double perovskite Ca2O6SiTi / GGA-PBE / computed band gap: 2.47 eV
rhombohedral bismuth ferrite / HSE06 / computed band gap: 3.29 eV
rhombohedral AsErLaP (space group No. 160), +0.5% uniaxial strain along [0001] / SevenNet-0 (machine-learned potential) / volume: 25.7 Å³/atom
monoclinic MoO9TeW (space group No. 10) / GGA-PBE / computed band gap: 0.18 eV
rhombohedral LiNaO6Ta2 (space group No. 146) / GGA-PBE / computed smallest direct gap: 4.563 eV
W3Ta5 (space group Cmm2) / LDA / density of states within about 0.2 eV of the Fermi level: 0.877 states/eV per atom
orthorhombic S2SeSn3 (space group No. 71), on the lattice of Pb3S2Se / PET-OMat-S (machine-learned potential) (remark: without LO-TO splitting) / highest zone-center phonon: 160 cm-1
Cr2PAs (space group Pmn21), +3% uniaxial strain along [010] / GGA-PBE / longest distance from P to its first shell of neighbours: 2.824 Å / mean transverse strain: -0.827 %